Simulation summary

Q: What does r²SCAN ΔSCF on r²SCAN+rVV10 geometries give for a C atom (in a molecule with no bond to the surface; bonded to 4 C) of intact adsorbed dicobalt hexacarbonyl tert-butylacetylene on amorphous SiO2 with 4.1 OH groups/nm² (surface coverage 0.69 nm⁻²) (remark: not checked against measurements; one small patch, and a learned potential made the glass; the surface is metastable, as it has a lower form)?
A: The core-level C 1s binding-energy shift (relative to C bonded to 4 C in gaseous CCTBA) is -0.86 eV, the initial-state part of the C 1s shift (relative to C bonded to 4 C in gaseous CCTBA) is -0.22 eV and the final-state (screening) part of the C 1s shift (relative to C bonded to 4 C in gaseous CCTBA) is -0.64 eV.

Q: What does r²SCAN ΔSCF on r²SCAN+rVV10 geometries give for a C atom (in CO2; bonded to 2 O, and to O of the surface) of reacted CO2 (turned into CHO3 (with OH from the slab, on Hf)) on monoclinic HfO2(-111) hydroxylated to 2.3 bridged and 2.3 terminal OH groups/nm² (surface coverage 0.76 nm⁻²) (remark: not checked against measurements; other products may be lower; less sure, as electrons probably drifted into a level that the hole pulls down)?
A: The core-level C 1s binding-energy shift (relative to C bonded to 2 O in gaseous CO2) is -2.28 eV and the final-state (screening) part of the C 1s shift (relative to C bonded to 2 O in gaseous CO2) is -2.68 eV.